Formula & Symmetry & Case & Theory & Remark & Result \\
\hline
InGaZnO₄ in the amorphous phase & - & O atom (bonded to 1 Ga and 2 Zn; to 1 Ga and 3 Zn without the defect; 2.81 Å from the defect) at an O vacancy holding two H (charge 0; as two H on metals; the missing O was bonded to 3 In and 1 Zn; nearest metals In at 2.1 Å, In at 2.3 Å, Zn at 2.3 Å, In at 2.4 Å and Zn at 2.9 Å) & r2SCAN & such values missed their lab check; a learned potential made the glass; includes a lasting rearrangement of the glass & oxygen-17 quadrupolar coupling C_Q 4.21 MHz; asymmetry ηQ of the quadrupole coupling tensor 0.83 \\
polar orthorhombic (Pca21) ZrO2 with Er on 6.25% of the cation sites and compensating vacancies on 1.56% of the O sites & - & (111) film at -2% biaxial strain, one quasi-random Zr30Er2O63 cell, single domain, axis 1 the long one and 3 along the polarization as counted from fluorite & r2SCAN & not checked against measurements & 33 component of the piezoelectric stress tensor e -1.70 C/m²; 31 component of the piezoelectric stress tensor e -0.92 C/m²; 32 component of the piezoelectric stress tensor e -1.89 C/m²; 15 component of the piezoelectric stress tensor e -0.10 C/m²; 24 component of the piezoelectric stress tensor e 0.80 C/m² \\
CCHC(C)CHC* → CCHCCHC* + C* on Ru(101̄1) & - & - & rev-vdW-DF2 & this method missed its lab check & ETS − EIS, with the adsorbed reactant as initial state 1.67 eV \\
monoclinic HfO2 & P21/c & vanadium (V, which isn't a vacancy) on Hf's site, net spin 1 μB at charge 0 and 2 μB at charge -1 & HISS & from an extrapolated curve; such barriers missed their lab check, and real ones can be far lower & electron capture barrier Eb (classical, CCD, initial charge state q = 0) 1.36 eV \\
clean AlN(101̄0) & - & Si atom (in C4H13N2Si; bonded to H and 2 N, and to N of the surface) of reacted SiH(NMe2)3 (split into C4H13N2Si (on Al and N) and C2H6N (on Al)), adsorbate coverage of 1.08 per nm² & PBEsol ΔSCF on r²SCAN+rVV10 geometries & not checked against measurements; other products may be lower & core-level Si 2p3/2 binding-energy shift (relative to Si bonded to H and 3 N in gaseous SiH(NMe2)3) 0.18 eV \\
surface-hydroxylated m-ZrO₂(1̄11) (4.5 OH_br/nm²) & - & O atom (in CH3O3S; bonded to S, and to Zr of the surface; one of 3 alike) of the adsorbed product of the step OH* + MeSO3H → O3SMe* + H2O, adsorbate coverage of 0.75 per nm² & r²SCAN on r²SCAN+rVV10 geometries & the product may have lower forms & atoms-in-molecules (AIM) charge on O in the ground state -1.37 e; Bader charge on core-ionised O, counting the hole's positive charge -0.78 e; increase in the adsorbate's Bader electron population with the core hole (an overestimate of the charge transfer) 0.17; range of initial-state O 1s core-level shifts among like atoms (max − min) 0.24 eV \\
gas-phase reaction MgCp2(OH2) → MgCp2 + H2O & - & - & a collision-limit estimate on ωB97M-V//PBE0-D3(BJ) & not checked against measurements & maximum possible log10 k∞ at 200 °C, k∞ in s⁻¹ 12.9 \\
gas-phase ion-pair formation e⁻ + TaCl5(NHMe2) → TaCl4(NHMe2)⁺ + Cl⁻ + e⁻ & - & - & ωB97M-V//ωB97X-D3(BJ) & not checked against measurements & thermochemical onset at 0 K 6.69 eV \\
a free-standing (100) film of 6 cation layers cut from polar orthorhombic (Pca21) Hf0.5Zr0.5O2 & - & polar axis c, Hf and Zr in alternate planes, bare & r²SCAN+rVV10 & not checked against measurements & average bond length in cation layer 1 from the positive polar surface 2.052 Å; average bond length in cation layer 2 from the positive polar surface 2.113 Å; average bond length in cation layer 3 from the positive polar surface 2.127 Å; average bond length in cation layer 4 from the positive polar surface 2.128 Å; average bond length in cation layer 5 from the positive polar surface 2.115 Å; average bond length in cation layer 6 from the positive polar surface 2.050 Å \\
tetragonal Be₄B & P4/nmm, tetragonal & crystal structure from r2SCAN & LAK + Boltzmann transport with a constant mean free path & the same calculation in r2SCAN missed its lab check; so anisotropic that a polycrystal's value can lie far from the mean & apparent carrier concentration from the magnitude of the mean Hall coefficient at 295 K 8.69 ×10²² cm⁻³; carrier Hall mobility normalised to a mean free path of 1 nm at 295 K 0.508 cm²/Vs \\
short-circuited W(110)/Hf₀.₅Zr₀.₅O₂(001)/W(110) capacitor with a polar Pca2_1 film & - & 8 cation planes thick, ordered alloy, bcc W strained to fit the film, abrupt single-domain model, polarization counted from cubic fluorite, with 1/2 H added for each outermost cation at its top interface, polarized toward the top interface, planes counted from the interface that the polarization points away from & r²SCAN+rVV10 & not checked against measurements & cation–anion polar displacement along the film normal in cation plane 2 0.29 Å; cation–anion polar displacement along the film normal in cation plane 3 0.30 Å; cation–anion polar displacement along the film normal in cation plane 4 0.30 Å; cation–anion polar displacement along the film normal in cation plane 5 0.31 Å; cation–anion polar displacement along the film normal in cation plane 6 0.31 Å; cation–anion polar displacement along the film normal in cation plane 7 0.31 Å \\
gas-phase reaction e + AgH → Ag⁺ + H + 2e & - & - & CCSD(T)//ωB97X-D3(BJ) & not checked against measurements & thermochemical onset at 0 K 9.85 eV \\
W(NtBu)2(NMe2)2 adsorbed on TiN(111), with a full layer of O in the places of the next N & - & non-dissociative adsorption, θ = 0.68 nm⁻² & r²SCAN+rVV10 & an idealized termination; a bond of the surface opens & shortest N(adsorbate)-Ti(surface) bond length 2.06 Å; largest-magnitude change in W-N bond length on adsorption (signed) 0.156 Å; largest-magnitude change in C-N bond length on adsorption (signed) 0.041 Å; largest-magnitude change in C-H bond length on adsorption (signed) -0.013 Å \\
LaF₃(s) & P-3c1 & etch reaction LaF3(s) + N2H4(g) → LaF3(N2H4)(g) & HSE06-D3(BJ)//r²SCAN+rVV10 & only r2SCAN+rVV10 has a lab check's verdict & overall reaction energy per removed atom 3.35 eV \\
CH₂CH₂OH on Rh(111) & - & - & RPBE//rev-vdW-DF2 & the same calculation in rev-vdW-DF2 missed its lab check & formation energy referenced to gas-phase CH₄, H₂O and H₂ 2.63 eV \\
hydroxylated wurtzite ZnO(0001), with 5.6 bridging OH per nm² & - & reaction O-H* + Hf(NMe2)4 → O-Hf(NMe2)3* + HNMe2 (Hf(NMe2)4 = tetrakis(dimethylamido)hafnium), 1.08 nm² cell & HSE06-D3(BJ)//r²SCAN+rVV10 & not checked against measurements; the polar slab has an unscreened field & E(adsorbed products) − E(separated reactants) -3.78 eV; ΔE, separated reactants → separated products -2.85 eV; reaction energy including product desorption, relative to the separated reactants, with the surface annealed -3.63 eV; ΔE_des (gaseous product) 0.93 eV \\
Ni5Ge3 & C2/c & r2SCAN structure, axes c < b < a & PBEsol + Boltzmann transport with a constant relaxation time & the same calculation in r2SCAN missed its lab check on Hall coefficients for a constant mean free path & 295 K ordinary Hall coeff. (low field, avg. over directions, − for electrons, + for holes) 0.590 ×10⁻¹⁰ m³/C \\
complexation equilibrium [Ag(H₂O)₅]⁺ + C₂H₃O₂⁻ ⇄ [Ag(C₂H₃O₂)(H₂O)₂] + 3 H₂O in water & - & ligand, in any protonation state: acetate & r²SCAN-D4/SMD//B3LYP-D4 with no outer waters & the same calculation in ωB97M-V/SMD missed its lab check; the method's mean absolute error on like measurements is 8.8 log units; a structure keeps a stray imaginary mode & common logarithm of the equilibrium binding constant at 25 °C 6.2 \\
an adlayer of atomic F on Co(0001) & - & 0.85 nm² cell & rev-vdW-DF2 & at best metastable in rev-vdW-DF2; may be far too high, as forms that rebuild the surface were set aside & eΦ at an adsorbate coverage of 21.2 per nm² 9.15 eV; average QTAIM (Bader) charge per adsorbate at 21.2 nm⁻² -0.42 e \\
gas-phase dissociative electron attachment e⁻ + MoO2EtCl → MoO2Et + Cl⁻ & - & - & CCSD(T)//ωB97X-D3(BJ) & not checked against measurements; some of this molecule's thresholds have a large triples correction & thermochemical onset at 0 K 0.80 eV \\
AlMe2Cl adsorbed on Ge(111) with one H on each top Ge atom & - & non-dissociative adsorption, θ = 0.80 nm⁻² & r²SCAN+rVV10 & - & shortest Al(adsorbate)-H(surface) bond length 1.95 Å; largest-magnitude change in Al-Cl bond length on adsorption (signed) 0.027 Å; largest-magnitude change in Al-C bond length on adsorption (signed) 0.010 Å \\
WO₂Cl₂ adsorption complex on clean Cu(111) & - & non-dissociative adsorption, θ = 1.14 nm⁻² & r²SCAN+rVV10 & this method missed its lab check; at best metastable, as a reacted form is lower in r2SCAN+rVV10 & binding energy to the surface (negative if bound) -0.75 eV \\
the gas-phase dissociative electron attachment e⁻ + IrFCl3 → IrCl3 + F⁻ & - & - & CCSD(T)//ωB97X-D3(BJ) & not checked against measurements & thermochemical onset at 0 K -0.25 eV \\
a-Al₂O₃ with an OH site density of 7.2 sites/nm² & - & bis(ethylcyclopentadienyl)ruthenium adsorbed, A = 1.11 nm² per cell & r²SCAN+rVV10 & includes a surface proton's move; one patch of a glass that a learned potential made; the slab has a lower form & change in surface dipole moment per simulation cell upon adsorption (positive when its positive end faces outward) 0.10 e Å; zero-point energy (ZPE) contribution to the adsorption energy 0.03 eV; ΔS_ads^harm at 250 °C, 1 bar -189 J/(mol K) \\
RhH(PF₃)₄* fragmentation step giving RhH(PF₃)₃* + PF₃* on a RhAl(110) slab with an Al/Rh mixed termination & - & - & RPBE//rev-vdW-DF2 & the reactant is unbound in this method, so this means little & ETS − EIS, with the adsorbed reactant as initial state 1.21 eV \\
gas-phase reaction SiCl3(OtBu) → SiCl2(OtBu) + Cl & - & - & a collision-limit estimate on ωB97M-V//PBE0-D3(BJ) & not checked against measurements & maximum possible log10 k∞ at 200 °C, k∞ in s⁻¹ -35.1; maximum possible log10 k∞ at 300 °C, k∞ in s⁻¹ -26.0; maximum possible log10 k∞ at 400 °C, k∞ in s⁻¹ -19.6 \\
H-doped SnO₂ (P42/mnm, 1.56% of O sites substituted, 8.6×10²⁰ cm⁻³) & - & periodically repeated neutral dopants, lattice constants fixed at the undoped r2SCAN values, no SOC & TASK on r²SCAN geometries & not checked against measurements & root-mean-square matrix element for electron scattering by dopants, multiplied by the cell volume, at wavevector transfer 0.66 Å⁻¹ and 1.28 eV from the band edge 200 eV Å³ \\
aqueous equilibrium [GaF4(H2O)2]⁻ + F⁻ ⇌ [GaF5]²⁻ + 2 H2O & - & - & ωB97M-V/SMD//B3LYP-D4 with no outer waters & this method missed its lab check; the method's mean absolute error on like measurements is 8.1 log units & common logarithm of the equilibrium binding constant at 25 °C 12.3; ΔrG⦵(25 °C) -70.2 kJ/mol \\
isolated system of two neutral iridium atoms & - & zero of energy at infinitely separated atoms, lowest electronic state obtained & scalar-relativistic r²SCAN & not checked against measurements; lacks spin-orbit coupling, which matters here & interaction energy at a separation of 1.1 Å 185.9 eV; interaction energy at a separation of 1.2 Å 111.8 eV; interaction energy at a separation of 1.3 Å 66.30 eV; interaction energy at a separation of 1.4 Å 38.32 eV; interaction energy at a separation of 1.5 Å 21.14 eV; interaction energy at a separation of 1.6 Å 10.66 eV \\
monoclinic Ga₂O₃ & - & substitutional As on the O site (As_O), -1 charged defect at the triply coordinated O position with two Ga neighbors on tetrahedral sites, As shifts off-site during optimization & PBEsol & - & on-site spring constant k_min of arsenic in the most compliant direction 11.8 eV/Å²; As self-force constant in the principal direction of intermediate stiffness 17.6 eV/Å²; on-site spring constant k_max of arsenic in the direction of greatest stiffness 24.3 eV/Å² \\
gaseous tetramethylethylenediamine (tmeda) & - & C atom (bonded to 3 H and N; one of 4 alike), isolated molecule & r²SCAN on r²SCAN+rVV10 geometries & - & atoms-in-molecules (AIM) charge on C in the ground state 0.39 e; Bader charge on core-ionised C, counting the hole's positive charge -0.75 e \\
Li–Lu pair (neutral atoms, isolated) & - & lowest electronic state obtained, classical binary collision, repulsive part of the potential only, energy in the centre-of-mass frame & scalar-relativistic MP2 & not checked against measurements & σMT(E = 100 eV) 2.11 Å²; σMT(E = 300 eV) 1.11 Å²; σMT(E = 1000 eV) 0.500 Å²; σMT(E = 3000 eV) 0.213 Å² \\